Computed values

crystal & case & method & remark & permanent electric dipole moment [D] \\
\hline
gaseous CoCp(NCMe) & name: (acetonitrile)(cyclopentadienyl)cobalt & ωB97M-V without VV10//ωB97X-D3(BJ) & a ground state's spin is unsure & 3.01 \\
gaseous Y(iPr-fmd)3 & name: tris(N,N'-diisopropylformamidinato)yttrium & ωB97M-V without VV10//ωB97X-D3(BJ) & - & 0.01 \\